- 4H-SiC, magnesium–sulfur defect pair (Mg_Si–S_C), 4H, q = +1, point group C3v: RPBE at r²SCAN's lattice average Mg–C bond length (3 bonds of the defect Mg, 96-site supercell, single k-point) 2.039 Å